Ti₈Co₆PdPt (No. 10) | MACE-MPA-0 (machine-learned potential) | polycrystalline shear modulus in the Voigt-Reuss-Hill approximation 17.32 GPa | Hill-averaged Young's modulus 50.13 GPa | highest Γ-point phonon frequency of the simulation cell 299.0 cm-1 | Poisson's ratio (Voigt–Reuss–Hill average) 0.447 | polycrystalline longitudinal elastic wave velocity v_l 4.846 km/s | transverse wave speed c_T in a polycrystalline solid 1.500 km/s
Ti₅Se₃S (No. 8) | PET-OMAD-S (machine-learned potential) | polycrystalline shear modulus in the Voigt-Reuss-Hill approximation 51.05 GPa | Hill-averaged Young's modulus 128.6 GPa | highest Γ-point phonon frequency of the simulation cell 351.9 cm-1 | ΔE_mix vs. I4/m Ti₅Se₄ and I4/m Ti₅S₄ 1.660 meV per atom | Poisson's ratio (Voigt–Reuss–Hill average) 0.260 | polycrystalline longitudinal elastic wave velocity v_l 5.364 km/s
Zr₃TiNb₂Sn₂Pb (No. 38) | PET-OMat-S (machine-learned potential) | polycrystalline shear modulus in the Voigt-Reuss-Hill approximation 42.94 GPa | Hill-averaged Young's modulus 115.0 GPa | highest Γ-point phonon frequency of the simulation cell 257.6 cm-1 | ΔE_mix vs. P6̄2m Zr₃Ti₃Sn₂Pb and P6̄2m Zr₃Nb₃Sn₂Pb -5.060 meV per atom | Poisson's ratio (Voigt–Reuss–Hill average) 0.339 | polycrystalline longitudinal elastic wave velocity v_l 4.662 km/s
HfPtSi (No. 11) | PET-OMat-S (machine-learned potential) | polycrystalline shear modulus in the Voigt-Reuss-Hill approximation 92.43 GPa | Hill-averaged Young's modulus 238.1 GPa | Poisson's ratio (Voigt–Reuss–Hill average) 0.288 | polycrystalline longitudinal elastic wave velocity v_l 4.765 km/s | transverse wave speed c_T in a polycrystalline solid 2.600 km/s | Debye temperature from elastic constants 340.8 K
Zn₂HgS₃ (No. 1) | rVV10 | polycrystalline shear modulus in the Voigt-Reuss-Hill approximation 22.53 GPa | Hill-averaged Young's modulus 58.57 GPa | highest Γ-point phonon frequency of the simulation cell 333.7 cm-1 | Poisson's ratio (Voigt–Reuss–Hill average) 0.300 | polycrystalline longitudinal elastic wave velocity v_l 3.701 km/s | transverse wave speed c_T in a polycrystalline solid 1.978 km/s
Y₈Au₄MgInGa₂ (No. 10) | PET-MAD-S 1.6 (machine-learned potential) | polycrystalline shear modulus in the Voigt-Reuss-Hill approximation 21.88 GPa | Hill-averaged Young's modulus 59.46 GPa | highest Γ-point phonon frequency of the simulation cell 245.9 cm-1 | Poisson's ratio (Voigt–Reuss–Hill average) 0.359 | polycrystalline longitudinal elastic wave velocity v_l 3.582 km/s | transverse wave speed c_T in a polycrystalline solid 1.681 km/s
Sr4CaO5 (I4/m) | MACE-MPA-0+D3(BJ) (machine-learned potential) | polycrystalline shear modulus in the Voigt-Reuss-Hill approximation 63.36 GPa | Hill-averaged Young's modulus 155.0 GPa | single-crystal elastic constant C11 185.0 GPa | single-crystal elastic constant C12 50.55 GPa | single-crystal elastic constant C13 44.66 GPa | single-crystal elastic constant C33 189.8 GPa
Ta₅Pd (No. 65) | PET-MAD-S 1.6 (machine-learned potential) | polycrystalline shear modulus in the Voigt-Reuss-Hill approximation 63.48 GPa | Hill-averaged Young's modulus 169.7 GPa | Poisson's ratio (Voigt–Reuss–Hill average) 0.337 | polycrystalline longitudinal elastic wave velocity v_l 4.011 km/s | transverse wave speed c_T in a polycrystalline solid 1.991 km/s | Debye temperature from elastic constants 256.3 K